{"formula": "MgZnO2 (Pmc21) with Ce on 12.5% of the Mg sites (2.6×10²¹ cm⁻³)", "case": "ordered alloy, periodic array of neutral dopants, at the undoped r2SCAN lattice, no spin-orbit coupling", "xc": "HSE06 on r2SCAN geometries", "remark": "not checked against measurements", "calculated host bandgap before doping [eV]": 3.845}
{"formula": "InGaZnO4 in the R3m structure with 25% Ge occupancy of the Zn positions (dopant density 3.1×10²¹ cm⁻³)", "case": "crystal with separate Ga and Zn layers, neutral dopants in a periodic supercell, undoped r2SCAN lattice parameters, Cs site symmetry, without SOC", "xc": "TASK on r2SCAN geometries", "remark": "not checked against measurements", "calculated host bandgap before doping [eV]": 2.669}